crystal	symmetry	system	method	remark	result
Fe3 Mn1 Ni3 Pt1	Cm, #8	-	PBEsol+DMFT	not the ground state	largest lasting moment of a d shell in the paramagnet 3.079 μB; largest instantaneous moment of a d shell 3.365 μB
Ni3Ge	I4/mmm	(100) surface, 7.2 Å film	rev-vdW-DF2	-	work function 5.0 eV
Sn$_{3}$O$_{4}$ (tritin tetraoxide)	P2$_{1}$/c, #14	arsenic substituting for oxygen (site 1 of 2), 1 in 16	SevenNet-0+D3(BJ) (machine-learned potential)	-	substitution energy 4.3 eV
LiNbWO6	P-421m	(100) surface, 4.7 Å film	optB88-vdW	doubtful: it includes the strain energy of another functional's geometry	surface energy 1.0 J/m²
Mn1 O6 Pd2	P$\bar{3}$1m, #162	-	HSE06 hybrid DFT	doubtful: it includes the strain energy of another functional's geometry	formation energy -0.7 eV per atom
C4 Mo1 W3	-	(100)-oriented film, about 7 Å thick ({11-20} on the underlying hexagonal axes), with Nb for the outermost Mo	DFT-LDA	doubtful	density of states within about 0.2 eV of the Fermi level 0.459 states/eV per atom
C2 N2 Nb3 Ti1	R3m, #160	neutral titanium vacancy, 32-atom cell	HSE06 hybrid DFT	-	density of states within about 0.4 eV of the Fermi level 0.250 states/eV per atom
Mg5 S6 Sr1	C2/m, #12	-	DFT-LDA	-	hole mass (harmonic mean over directions) 0.489 m_e
Nb2 Si6 Ta1	C222, #21	(001) face, 13.1 Å film	WC	doubtful: it includes the strain energy of another functional's geometry	surface energy 2.5 J/m²
In1 K1 Te2	I4/mcm, #140	(100) face, 4.3 Å film	PBEsol+D3	-	ionization potential 5.4 eV
CdZrF$_{6}$ (cadmium hexafluorozirconate)	Fm$\bar{3}$m, #225	(001) face, 8.4 Å film	HSE06 hybrid DFT	-	theoretical band gap 7.7 eV
Au4 Pt5	I4/mmm, #139	neutral platinum vacancy (next to 6 Au and 6 Pt), 27-atom cell, Pt-rich	MACE-MPA-0 (machine-learned potential)	-	formation energy 0.6 eV
Au5 Co1	-	(101)-oriented film, about 11 Å thick ({331} on the underlying cubic axes), with Zn for the outermost Au	r2SCAN meta-GGA	-	density of states within about 0.2 eV of the Fermi level 0.371 states/eV per atom; spin polarisation near the Fermi level -22.58 %; largest spin moment on one atom 2.163 μB
MnFe4Ni	Amm2	(010) surface, 4.2 Å film	r2SCAN meta-GGA	doubtful	work function 3.9 eV
Sb4 Se1 Te5	Cm, #8	-	r²SCAN+D4	-	theoretical widest gap near the Fermi level 0.280 eV; theoretical gap between filled and empty levels 0.280 eV
F6 Ru1 Tl1	R$\bar{3}$, #148	-	LC-ωPBE	-	theoretical widest gap near the Fermi level 8.066 eV; theoretical gap between filled and empty levels 8.066 eV; largest spin moment on one atom 1.951 μB